1. Cs3LiTi7O16 (P1), V on Li's site: r2SCAN with HSE06 band edges (remark: further charges may be stable) unpaired electron number in the q = +4 state 0.00, unpaired electron number in the q = +3 state 1, unpaired electron number in the q = +2 state 2, unpaired electron number in the q = +1 state 3, unpaired electron number in the q = 0 state 4